When Cu2SnTe3 (Imm2) (+2% biaxial strain in the (010) plane) is calculated with HSE12s (remark: doubtful), the computed minimum direct band gap is 0.355 eV.
We ran GW (G0W0 from r2SCAN) on ordered Zn0.2Cd0.8S0.2Se0.8 (Imm2) (sheared by +4.5% between the [100] and [010] axes) and found that its computed minimum direct band gap is 1.586 eV.
We ran DFT (LDA) on ScRhPt2 (P4/mmm) (-1% uniaxial strain along [100]) and found that its density of states within about 0.2 eV of the Fermi energy is 0.849 states/eV per atom and its mean Fermi velocity ⟨v_F⟩ is 4.213 10⁵ m/s.
We ran rVV10 on intermetallic Ti2TaNi (P4/mmm) (at the lattice parameters of Ti2MoNi) and found that its computed band gap is 0.00 eV.
When intermetallic Mg2HfZn6 (P6/mmm) is calculated with DFT-r2SCAN, the density of states within about 0.2 eV of the Fermi energy is 0.407 states/eV per atom.
When ordered Sn0.4375Si0.5625 (R3m) is calculated with DFT-r2SCAN (remark: without LO-TO splitting), the highest phonon wavenumber at q = 0 (without LO–TO splitting) is 463 1/cm.
We ran DFT-r2SCAN on Sn7S2Se2Te3 (C2/m) and found that its average of the 6 shortest interatomic distances from the Sn site is 3.069 Å.
When intermetallic CaMgPd2Zn (I-4m2) is calculated with PET-MAD-S 1.6 (machine-learned potential), the enthalpy of formation is -0.60 eV per atom.
When Zn6Te5Se (Cm) is calculated with DFT-HSE06, the atomic volume is 28.0 Å³/atom.
We ran vdW-DF2 on La6MnZnN2 (lanthanum manganese zinc nitride) (I4/mmm) (+1.2% isotropic strain within the (110) plane) and found that its density of states within about 0.2 eV of the Fermi energy is 1.000 states/eV per atom, its spin polarization near E_F is -7.57 % and its maximum spin magnetic moment on a single atom is 3.751 μB.
We ran PET-OMAD-S (machine-learned potential) on HfTeH2 (R3m) and found that its Voigt–Reuss–Hill shear modulus is 78.54 GPa, its modulus of elasticity (Hill average) is 183.8 GPa, its second-order elastic constant C11 is 210.6 GPa, its second-order elastic constant C12 is 23.86 GPa, its second-order elastic constant C13 is 34.72 GPa and its second-order elastic constant C33 is 228.7 GPa.
When LiK2BiCl6 (R3) is calculated with DFT-PBEsol, the atomic volume is 27.2 Å³/atom.
When intermetallic TiNbWAg (Pmmm) is calculated with TM, the atomic volume is 16.6 Å³/atom.
When Ag4CuAl5 (P-6m2) is calculated with EAM (force field) (remark: doubtful: it relaxed to a cell whose proportions differ from the given one's by over 8%; without LO-TO splitting), the highest phonon wavenumber at q = 0 (without LO–TO splitting) is 275 1/cm.
When LuYO3 (lutetium yttrium oxide) (P21/m) is calculated with r2SCAN+D3(BJ) (remark: without LO-TO splitting), the highest phonon wavenumber at q = 0 (without LO–TO splitting) is 648 1/cm.
We ran DFT-HSE06 on RbSeO4 (P-1) (at the lattice parameters of KSeO4) and found that its lowest q = 0 optical phonon frequency ν_opt (minus sign if imaginary) is 40.77 1/cm.